Simulation summary

| Compound | System | Method | Remark | Result |
|---|---|---|---|---|
| dissociation of adsorbed Si2H6 into 2 adsorbed SiH3 on Ru(10-15) at an O precoverage of 8.9 nm⁻² | cell cross-section 1.35 nm^2 | harmonic transition-state theory on optB88-vdW//rev-vdW-DF2 | the same calculation in rev-vdW-DF2 missed its lab check on clean surfaces' barriers; the layer rearranges into a higher form than its reference, and a lower one may exist; the search may have missed a lower arrangement of the layer | log10 of the reverse reaction rate per site in s⁻¹ at unit coverages and 300 °C -10.7; log10 of the reactive sticking probability at 300 °C, assuming no blocking by the layer -0.1 |
| the reaction HCHO* → CH2* + O* on Mo(110) precovered with 8.9 Cl per nm² | 1.12 nm² cell | harmonic transition-state theory on RPBE//rev-vdW-DF2 | the layer rearranges into a higher form than its reference, and a lower one may exist | log10 of the reverse reaction rate per site in s⁻¹ at unit coverages and 300 °C -3.0 |
| the reaction N2O* → NO* + N* on Ir(111) precovered with 1.9 (Cp) per nm² | 1.61 nm² cell | harmonic transition-state theory on RPBE//rev-vdW-DF2 | the layer has a lower arrangement that the search missed; the barrier may be too high, as the path starts above the reactants' lowest state; counts from the reactant's rearranged layer; the top may be too high, as its layer is in a higher form than the reactant's | log10 of the reverse reaction rate per site in s⁻¹ at unit coverages and 300 °C 1.8; log10 of the reactive sticking probability at 300 °C, assuming no blocking by the layer -7.9 |